First-principles data

## Zn4PdPt2 in No. 139, point defect Ag_Zn, substituted fraction x = 1/16
r2SCAN results
cell length a: 6.190 Å
lattice parameter c: 5.703 Å
average bond length at the dopant site (12 nearest neighbors): 2.847 Å
volume change per atom: 1.041 %

## Zn3AgAu4Sr2 in No. 21, point defect Ni_Zn (5-fold site), substituted fraction x = 1/9
LDA results
DOS within ~0.4 eV of EF: 0.407 states/eV per atom

## (100)-oriented AlInCu2Te4 surface in No. 121, film thickness 15.2 Å
HISS results
ionization energy: 5.13 eV

## Pb2SrTe3 in No. 164
HISS results
effective mass of electrons: 0.20 m_e

## L12 Pt3In in Pm-3m, (111) surface, 4.6 Å film
TM results
remark: doubtful
DOS within ~0.2 eV of EF: 1.041 states/eV per atom

## Ag2KCs3SbAs in No. 6
HSE06 results
Voigt–Reuss–Hill shear modulus: 6.20 GPa
VRH-averaged elastic modulus E: 16.45 GPa
excess enthalpy over a mechanical mixture of Pm Cs3KAg2Sb2 and Pm Cs3KAg2As2: -3.120 meV atom⁻¹
Poisson's ratio (Hill): 0.328
polycrystalline longitudinal elastic wave velocity vl: 2.303 km/s
shear sound speed (polycrystalline): 1.166 km/s

## 1T-platinum ditelluride, point defect Nb_Pt, dopant: Nb, 16.7%
r2SCAN results
cell length a: 3.961 Å
lattice parameter c: 6.006 Å
average bond length at the dopant site (6 nearest neighbors): 2.828 Å
volume change per atom: 5.659 %

## Al2FeZr6 in No. 189, point defect v_Al⁰, 27 atoms/cell
PBEsol results
DOS within ~0.4 eV of EF: 1.127 states/eV per atom

## ReWTaS6 in No. 8
r2SCAN+D3(BJ) results
average volume per atom: 18.2 Å³ per atom

## silver zinc tin sulfide (Ag2ZnSnS4) in No. 121, point defect O_S, substituted fraction x = 1/16
PBEsol results
computed HOMO-LUMO gap: 0.000 eV

## Sn2Si5C6Ge in R3m
HSE06 results
DOS within ~0.4 eV of EF: 0.075 states/eV per atom

## Cu3AsS4 in P-43m, Ru substituting for As, 1 in 4
r2SCAN results
cell length a: 5.245 Å
average bond length at the dopant site (4 nearest neighbors): 2.229 Å
volume change per atom: -0.827 %

## HfSn2SiO6 in No. 146, two-dimensional (2D) nanosheet, 3 ML
optB88-vdW results
remark: doubtful
ionization energy: 4.65 eV

## (110)-oriented IrKCs2F6 surface in No. 225, film thickness 9.6 Å
r2SCAN+SOC results
ionization energy: 3.84 eV

## Ta2Te8ICl in No. 1
PET-OMAD-S+D3(BJ) (machine-learned potential) results
Voigt–Reuss–Hill shear modulus: 15.77 GPa
VRH-averaged elastic modulus E: 41.36 GPa
highest Γ-point phonon frequency of the simulation cell: 213.6 cm-1
excess enthalpy over a mechanical mixture of P-1 TaTe4I and P-1 TaTe4Cl: 5.016 meV atom⁻¹
Poisson's ratio (Hill): 0.311

## Ag5Pt in No. 12
EAM (force field) results
average volume per atom: 16.3 Å³ per atom

## PdCaAs2 in No. 11
HISS results
DOS within ~0.4 eV of EF: 0.275 states/eV per atom

## Zr3HfO8 in No. 21, point defect Nb_Zr (site 1 of 2), substituted fraction x = 1/12
r2SCAN results
net spin magnetization integrated over the cell: 1 Bohr magnetons
largest on-site spin moment: 0.539 Bohr magnetons

## (001)-oriented SnRu5Sc6 surface in No. 71, film thickness 20.3 Å
HSEsol results
DOS within ~0.2 eV of EF: 0.509 states/eV per atom

## NbTa3Cu2Sb6 in No. 42
PBEsol results
computed energy gap: 0.00 eV

## PtRhLa4Te2 in No. 10, point defect v_La⁰ (next to 2 Pt, 1 Rh and 3 Te), 32 atoms per supercell, pure elements as reference
optB88-vdW results
remark: doubtful: it includes the strain energy of another functional's geometry
E_form: 3.45 eV

## (110)-oriented LaOH surface in No. 216, film thickness 7.9 Å
r2SCAN results
ionization energy: 4.59 eV

## (110)-oriented CsCl-type TcV surface, film thickness 10.6 Å
HSE06 results
DOS within ~0.2 eV of EF: 0.459 states/eV per atom

## (11-20)-oriented diyttrium carbide electride surface, film thickness 7.1 Å
HSE06 results
computed energy gap: 0.00 eV
lab value: bulk Y2C (R-3m): band gap = 0 eV (metallic, no gap)

## (001)-oriented InMgCa surface in No. 62, film thickness 17.5 Å
PBEsol results
computed energy gap: 0.00 eV

## Cu6NiPt5 in No. 71
PET-OMat-S (machine-learned potential) results
average volume per atom: 13.4 Å³ per atom

## Al2Ag2S3Se in No. 5
r2SCAN results
cell length a: 11.93 Å
b-axis lattice constant: 5.748 Å
lattice parameter c: 5.849 Å

## BiNiTe in No. 156
rev-vdW-DF2 results
DOS within ~0.4 eV of EF: 0.526 states/eV per atom

## Al3Ca4Si in No. 25, point defect As_Si, substituted fraction x = 1/4
r2SCAN results
DOS within ~0.4 eV of EF: 0.514 states/eV per atom

## Rh3S8 in R-3, P substituting for S (4-fold site), 1 in 24
HSE06 results
remark: doubtful: it includes the strain energy of another functional's geometry
energy of substitution: -1.53 eV

## stannite copper cadmium tin selenide, point defect Fe_Sn, substituted fraction x = 1/4
HSE06 results
remark: doubtful: it includes the strain energy of another functional's geometry
energy of substitution: 0.78 eV

## AgRh4La2As3 in No. 115, point defect v_Rh⁰ (site 1 of 3), 30 atoms per supercell, pure elements as reference
r2SCAN+SOC results
remark: doubtful: it includes the strain energy of another functional's geometry
E_form: 1.25 eV